DFT results

At the r2SCAN+rVV10 level, the band of the bend of OH bonded to Si (the 3rd highest in wavenumber of 3 such; 3 modes per cell) at the reacting site after the step O-H* + Si(nPr)(OMe)3 → O-Si(nPr)(OMe)2* + MeOH on Q³ α-cristobalite SiO2(101) surface (4.9 SiOH nm⁻²) (1.6 nm² cell) (remark: the product may have lower forms) shows a fraction of the band's vibrational character from the assigned motion of 78 %.